According to DFT (r2SCAN), orthorhombic Co6Pt18BP3 (space group Pmmm) has a maximum local magnetic moment of 2.42 μ_B, a saturation magnetization of 0.49 T, an unsigned degree of spin polarisation at EF of 33 % and an energetic preference for ferromagnetism over the lowest-lying alternative ordering of 17 meV per magnetic atom.

According to r2SCANh, monoclinic Cu12Zn6TiSi5Te12S12 (space group C2) has a magnetic moment of 0.00 μ_B/atom.

According to r2SCAN+rVV10, the (111) surface of cubic LiIrIn2 (space group Fm-3m) has a vacuum work function of 3.65 eV.

According to the study of a defect (r2SCAN+rVV10, against HSE06's band edges), interstitial H (H_i) in trigonal ordered BeTe0.25Se0.75 (space group P3m1) has a defect formation enthalpy at mid-gap EF under the growth conditions most favourable to the defect of 1.14 eV.

At the DFT (r2SCAN) level, rhombohedral Lu3ScO6 (space group R-3) shows a density of 8.27 g/cm^3, a ΔE vs. competing phases of -1 meV atom⁻¹ and a cohesive energy of 7.27 eV/atom.

At the r2SCAN+rVV10 level, tetragonal NbIn32Sn16Te15 (space group P-4) shows a magnetic moment of 0.00 μ_B/atom.

At the DFT (r2SCAN) level, a neutral Mg monovacancy (V_Mg) in hexagonal Mg3Ni5Pt (space group P6322) (μ_Mg at the Mg-rich limit) shows a defect formation enthalpy ΔHf of 2.27 eV.

At the DFT (r2SCAN) level, Nb2ReRuAu2 (space group P4mm) shows an E_f of -0.15 eV/atom.

At the DFT (r2SCAN) level, the (001) surface of tetragonal Ti2FeCo5 (space group P4/mmm) shows a specific surface energy of 2.51 J m-2.

According to hybrid DFT (HSE06), rhombohedral Mg23OsMo8O48 (space group R3) has an E_f of -2.37 eV/atom.

At the hybrid DFT (HSE06) level, tetragonal ordered In2Se1.5S1.5 (space group I41md) shows a computed minimum direct band gap of 1.45 eV.

According to DFT (r2SCAN), hexagonal VW3C4 (space group P63/mmc) has a modulus of rigidity (G) of 249 GPa and an E of 612 GPa.

According to r2SCAN+rVV10, orthorhombic Ga3AsS3 (space group Pmn21) has a magnetic moment of 0.00 μ_B/atom.

According to r2SCAN+U, cubic MgVO2 (space group Fd-3m) has a mean atomic volume of 9.7 Å^3/atom.

According to r2SCAN, against HSE06's band edges, Mg on Al's site in AlSi3C3N (space group P3m1) has an EA − EV of 0.59 eV, a depth ΔE of the deepest defect level from the closer of Ec and Ev of 0.59 eV, a defect PL peak position of 2.14 eV and a classical energy barrier to non-radiative capture at the defect of 2.69 eV.

According to DFT (r2SCAN), monoclinic Sc4Hf8Ta4C15 (space group P2/m) has a mean atomic volume of 12.5 Å^3/atom.